DFT results

Q: What does r2SCAN give for interfacial V in the Cu(111)/N-TiN(111) coincidence interface (N-terminated TiN) (one solute atom per 0.66 nm², with TiN strained -2.4% and -2.4% to fit a 4:3 surface-cell match at 30° rotation) (remark: not checked against measurements; an idealized interface, with no sites tried inside the TiN; the two sides sheared, so it depends on the coverage)?
A: The free-surface segregation energy, solute on the TiN fracture surface, referenced to a substitutional site in bulk copper (negative if bound) is -3.50 eV.

Task: estimate the r2SCAN result for Re at the coincidence-lattice interface between Cu(111) and Si-terminated 3C-SiC(111) (one solute atom per 0.72 nm², with SiC strained -1.4% and -1.4% to fit a 13:9 surface-cell match at 13.9° rotation) (remark: not checked against measurements; an idealized interface, with no sites tried inside the SiC; the conductor would break within itself first).
Answer: ΔE_seg^s, bulk Cu substitutional site → Cu fracture surface (negative if segregation is favored) 0.00 eV

Task: estimate the r2SCAN result for zinc at the Σ27 (115)[1-10] symmetric tilt boundary in face-centered cubic copper (one solute per 1.00 nm² of boundary area) (remark: not checked against measurements).
Answer: energy change on moving the solute from a substitutional site in bulk Cu to its most stable site on either fracture surface -0.33 eV